Computed values

crystal & system & theory & remark & result \\
\hline
amorphous indium gallium zinc oxide with an atomic ratio of In:Ga:Zn = 2:3:1 & In atom (bonded to 6 O; 3.04 Å from the defect) at interstitial H (charge -1; as a hydroxyl; nearest metals Zn at 2.5 Å, Ga at 2.6 Å, In at 2.8 Å, In at 2.9 Å and In at 3.0 Å) & r²SCAN & such values missed their lab check, which had only other elements; a learned potential made the glass; metals trap two of the electrons, and in HSE06 such forms are almost never as stable as charge +1; includes a lasting rearrangement of the glass & C_Q(¹¹⁵In) -197 MHz; electric field gradient asymmetry parameter 0.80 \\
amorphous indium gallium zinc oxide with an atomic ratio of In:Ga:Zn = 1:1:2 & In atom (bonded to 5 O; 3.93 Å from the defect) at an O vacancy (charge 0; the missing O was bonded to 1 In, 1 Ga and 2 Zn; nearest metals Zn at 1.8 Å, Ga at 2.1 Å, In at 2.5 Å, Zn at 2.6 Å and Zn at 2.9 Å) & r²SCAN & such values missed their lab check, which had only other elements; a learned potential made the glass & C_Q(¹¹⁵In) -250 MHz; electric field gradient asymmetry parameter 0.80 \\
amorphous In-Ga-Zn oxide (In:Ga:Zn = 3:1:2) & In atom (bonded to 6 O; 3.81 Å from the defect) at an O vacancy holding one H (charge +1; as H on metal; the missing O was bonded to 2 In, 1 Ga and 1 Zn; nearest metals Zn at 2.0 Å, In at 2.1 Å, Ga at 2.3 Å, In at 2.5 Å and Zn at 3.2 Å) & HSE06 on r2SCAN geometries & such values missed their lab check, which had only other elements; a learned potential made the glass & C_Q(¹¹⁵In) -144 MHz \\
amorphous InGaZnO4 & In atom (bonded to 5 O; 3.68 Å from the defect) at interstitial H (charge +1; as a hydroxyl; nearest metals Zn at 2.5 Å, Zn at 2.5 Å, In at 2.6 Å, In at 2.8 Å and In at 3.1 Å) & r²SCAN & such values missed their lab check, which had only other elements; a learned potential made the glass; includes a lasting rearrangement of the glass; the sign means little, as η is near 1 & C_Q(¹¹⁵In) 220 MHz; electric field gradient asymmetry parameter 0.91 \\
amorphous In-Zn mixed oxide with a molar In-to-Zn ratio of 2:1 & In atom (bonded to 6 O; 3.85 Å from the defect) at an O vacancy holding two H (charge 0; as two H on metals; the missing O was bonded to 4 In; nearest metals In at 2.1 Å, In at 2.2 Å, In at 2.7 Å, In at 3.0 Å and In at 3.5 Å) & HSE06 on r2SCAN geometries & such values missed their lab check, which had only other elements; a learned potential made the glass; the structure isn't a minimum in HSE06 & C_Q(¹¹⁵In) -276 MHz \\
amorphous In-Zn mixed oxide with a molar In-to-Zn ratio of 1:1 & In atom (bonded to 5 O; 3.53 Å from the defect) at an O vacancy holding one H (charge +1; as H on metal; the missing O was bonded to 1 In and 3 Zn; nearest metals Zn at 1.7 Å, In at 2.2 Å, Zn at 2.4 Å, Zn at 2.5 Å and In at 3.3 Å) & r²SCAN & such values missed their lab check, which had only other elements; a learned potential made the glass & C_Q(¹¹⁵In) 292 MHz; electric field gradient asymmetry parameter 0.49 \\
amorphous indium gallium zinc oxide with an atomic ratio of In:Ga:Zn = 2:1:3 & In atom (with a share of the trapped electrons; neighbours O at 2.12, 2.23, 2.29 and 2.51 Å; H at 2.33 Å; nearest metal In at 2.98 Å; 2.1 Å from the defect) at an O vacancy holding one H (charge -1; as H on metal; the missing O was bonded to 2 In and 1 Zn; nearest metals Zn at 1.8 Å, In at 2.1 Å, In at 2.3 Å, In at 3.3 Å and In at 3.4 Å) & HSE06 on r2SCAN geometries & such values missed their lab check, which had only other elements; a learned potential made the glass; metals trap two of the electrons, and in HSE06 such forms are almost never as stable as charge +1; includes a lasting rearrangement of the glass; the sign means little, as η is near 1 & C_Q(¹¹⁵In) 243 MHz; electric field gradient asymmetry parameter 0.99 \\
amorphous In-Zn mixed oxide with a molar In-to-Zn ratio of 1:5 & In atom (bonded to 5 O and 1 H; to 5 O without the defect; 1.90 Å from the defect) at an O vacancy holding two H (charge 0; as two H on metals; the missing O was bonded to 3 In; nearest metals In at 2.0 Å, In at 2.3 Å, In at 2.8 Å, Zn at 3.5 Å and Zn at 3.6 Å) & r²SCAN & such values missed their lab check, which had only other elements; a learned potential made the glass & C_Q(¹¹⁵In) 116 MHz; electric field gradient asymmetry parameter 0.58 \\
amorphous indium gallium zinc oxide with an atomic ratio of In:Ga:Zn = 2:1:1 & In atom (bonded to 6 O; 2.87 Å from the defect) at an O vacancy (charge +2; the missing O was bonded to 4 In; nearest metals In at 2.1 Å, In at 2.2 Å, In at 2.6 Å, In at 2.9 Å and In at 3.5 Å) & HSE06 on r2SCAN geometries & such values missed their lab check, which had only other elements; a learned potential made the glass; the sign means little, as η is near 1 & C_Q(¹¹⁵In) -338 MHz \\
amorphous In-Ga-Zn oxide (In:Ga:Zn = 4:1:1) & In atom (bonded to 6 O at 2.11 to 2.31 Å), defect-free, quenched sample 2 & r²SCAN & such values missed their lab check, which had only other elements; a learned potential made the glass & C_Q(¹¹⁵In) 222 MHz; electric field gradient asymmetry parameter 0.24 \\
amorphous indium gallium zinc oxide with an atomic ratio of In:Ga:Zn = 3:1:1 & In atom (bonded to 5 O; 3.88 Å from the defect) at an O vacancy (charge +2; the missing O was bonded to 2 In, 1 Ga and 1 Zn; nearest metals Zn at 2.1 Å, In at 2.5 Å, In at 2.5 Å, Ga at 2.7 Å and In at 3.5 Å) & HSE06 on r2SCAN geometries & such values missed their lab check, which had only other elements; a learned potential made the glass; includes a lasting rearrangement of the glass & C_Q(¹¹⁵In) 272 MHz \\
amorphous In-Ga oxide (In:Ga = 3:1) & In atom (bonded to 6 O at 2.12 to 2.25 Å), defect-free, quenched sample 4 & r²SCAN & such values missed their lab check, which had only other elements; a learned potential made the glass & C_Q(¹¹⁵In) 174 MHz; electric field gradient asymmetry parameter 0.58 \\